Computed values

Calculations on AlB<sub>4</sub>N<sub>5</sub> (I-4, no. 82) (under 6 GPa pressure) with r2SCAN yield a lattice parameter a of 5.910 angstrom, a cell length c of 3.772 angstrom, a ρ<sub>calc</sub> of 3.535 g/cc, an average nearest-neighbor distance of 1.589 angstrom, a minimum distance from N to its nearest neighbors of 1.559 angstrom and a maximum distance from N to its first-shell neighbors of 1.611 angstrom.